compound	space group	theory	volume [Å³/atom]
La2MgNiO5	P21/m, #11	r²SCAN+U	13.5
PbTiO2	Pca21, #29	r²SCAN+U+rVV10	15.8